DFT results

formula & case & functional & remark & absolute ²H quadrupole coupling constant C_Q, averaged over 16 sites [MHz] & min abs(C_Q) for ²H over 16 sites [MHz] & upper end of the range of ²H C_Q magnitudes at 16 sites [MHz] & SD (1σ) of abs(C_Q) for ²H over 16 sites [MHz] & site-averaged ²H quadrupolar coupling magnitude abs(C_Q) over 6 sites bonded to 2 In [MHz] & ²H NQCC magnitude abs(C_Q), averaged over the 7 sites where it is bonded to 1 In and 1 Ga [MHz] \\
\hline
amorphous In-Ga oxide (In:Ga = 3:1) & H on metal at an O vacancy holding two H (charge 0) & r2SCAN & such values missed their lab check, which had only other elements; a learned potential made the glass & 0.070 & 0.032 & 0.106 & 0.021 & 0.058 & 0.082 \\